Calculated properties

Compound	Symmetry	System	Theory	Remark	Formation energy E_f [eV]
skutterudite IrSb3	-	neutral missing antimony atom (v_Sb), Sb-rich environment, 32 atoms per supercell	r2SCAN	-	3.9
NaCl-type SrTe	-	neutral missing tellurium atom (v_Te), Te-rich environment, 32 atoms per supercell	PBEsol+D3(BJ)	doubtful: it includes the strain energy of another functional's geometry	5.0
A15 Mo3Al	Pm-3n	neutral missing molybdenum atom (v_Mo), Al-rich environment, 32 atoms per supercell	PBE	-	3.1
ferroelectric LiTaO3	R3c	neutral H interstitial, 40-atom cell, from the pure elements	MACE-MPA-0 (machine-learned potential)	-	0.6